First-principles data

Compound  Case  Method  Length of its Br-Ge bond to the surface (before the kick) [Å]  Bader charge of the kicked Br (before the kick) [e]
initially clean asymmetric-dimer Ge(100)-p(2×2) with HBr added to a coverage of 0.8 × 10¹⁴ cm⁻²  recoil ejection of Br from the surface, kick along the outward normal to the Br atom, which has 1 Br-Ge bond to the surface and is outermost, 1.28 nm² cell at 0 K  DFT-r2SCAN  2.36  -0.48